{"formula": "Ag₂CuAl", "sg": "#47", "xc": "MACE-MPA-0 (machine-learned potential)", "remark": "without LO-TO splitting", "top optical phonon [cm-1]": 218}